Compound, System, Method, Lower of the two H vibrational frequencies perpendicular to the path (host atoms fixed) [1/cm], "ν⊥(H) (higher of two modes perpendicular to the path, fixed host) [1/cm]"
the transition state for diffusion of H into the Al-terminated Al3Ta(110) surface, "1.4 H atoms/nm², between its most stable site on the surface and that up to 2.15 Å deep", rev-vdW-DF2, 1297, 1816